Simulation summary

(110) monoclinic Fe$_{5}$Pt$_{4}$Pd surface [P2/m, monoclinic], 9.2 Å thick by HSE12s => electronic density of states near the Fermi level (within about 0.2 eV) 0.286 states/eV per atom, spin polarization near E$_{F}$ -32.69 %, highest spin magnetic moment among all atomic sites 3.628 μB
(11$\bar{2}$0) rhombohedral Mg$_{4}$RhPd$_{2}$Au surface [R$\bar{3}$m, rhombohedral], 6.7 Å thick by DFT (PBEsol) (remark: doubtful) => electronic density of states near the Fermi level (within about 0.2 eV) 0.439 states/eV per atom
(111) L12 titanium trialuminide surface [Pm$\bar{3}$m, cubic], 11.4 Å thick by DFT-LDA => electronic density of states near the Fermi level (within about 0.2 eV) 0.386 states/eV per atom
tetragonal Zr$_{2}$MoAu [P4/mmm, tetragonal] by r2SCAN meta-GGA => electronic density of states near the Fermi level (within about 0.2 eV) 0.751 states/eV per atom, Fermi-surface average of v$_{F}$ 4.120 10⁵ m/s
(110) tetragonal ZrTiAg surface [P4/nmm, tetragonal], 9.8 Å thick by r2SCAN meta-GGA => electronic density of states near the Fermi level (within about 0.2 eV) 1.193 states/eV per atom
(0001) hexagonal Ag$_{3}$Zn$_{3}$In surface [P6$_{3}$/m, hexagonal], 7.0 Å thick by HSE12s (remark: doubtful) => electronic density of states near the Fermi level (within about 0.2 eV) 0.294 states/eV per atom
RhCo$_{2}$Pt, (100)-oriented film, thickness: approx. 7 Å by DFT (PBEsol) => electronic density of states near the Fermi level (within about 0.2 eV) 1.424 states/eV per atom, spin polarization near E$_{F}$ -42.03 %, highest spin magnetic moment among all atomic sites 1.949 μB
TiNb$_{3}$Ga$_{2}$, (010)-oriented film, thickness t ≈ 13 Å (ordered-cell indices), Zn substitution at the outermost Ga sites by DFT (PBEsol) => electronic density of states near the Fermi level (within about 0.2 eV) 0.825 states/eV per atom
(010) orthorhombic Pd$_{5}$Ag surface [Cmmm, orthorhombic], 17.6 Å thick by HSE06 hybrid DFT (remark: doubtful) => electronic density of states near the Fermi level (within about 0.2 eV) 0.868 states/eV per atom
VSn, (10-11) film, about 8 Å thick, with In for the outermost Sn by DFT (PBEsol) => electronic density of states near the Fermi level (within about 0.2 eV) 0.965 states/eV per atom, spin polarization near E$_{F}$ 3.90 %, highest spin magnetic moment among all atomic sites 0.647 μB
hexagonal ZrSeTe [P6$_{3}$mc, hexagonal], two-dimensional crystal, 2 layers thick by optB86b-vdW => electronic density of states near the Fermi level (within about 0.2 eV) 0.245 states/eV per atom
(100) tetragonal ScCo$_{2}$BSi surface [I4mm, tetragonal], 7.2 Å thick by vdW-DF2 => electronic density of states near the Fermi level (within about 0.2 eV) 0.641 states/eV per atom
CaPtGeSi2 [I4mm], (100) surface, 12.8 Å film by DFT (PBEsol) => electronic density of states near the Fermi level (within about 0.2 eV) 0.348 states/eV per atom
Ta4WMo5 [P4/mmm], (110) surface, 9.0 Å film by r2SCAN meta-GGA (remark: doubtful) => electronic density of states near the Fermi level (within about 0.2 eV) 0.672 states/eV per atom
(100) tetragonal YScAs surface [P4/nmm, tetragonal], 8.1 Å thick by DFT-LDA => electronic density of states near the Fermi level (within about 0.2 eV) 1.161 states/eV per atom
TiVCrMn [F-43m], (110) surface, 8.2 Å film by r²SCAN-L => electronic density of states near the Fermi level (within about 0.2 eV) 1.305 states/eV per atom